First-principles data

| crystal | symmetry | system | method | calculated largest gap near E_F [eV] | calculated HOMO-LUMO gap [eV] | experiment |
|---|---|---|---|---|---|---|
| calcium orthostannate | Pbam, #55 | point defect Y_Sn, sublattice concentration 1/4 | GGA-PBEsol | 2.822 | 0.000 | undoped Ca2SnO4 (Pbam): band gap = 5.05 eV |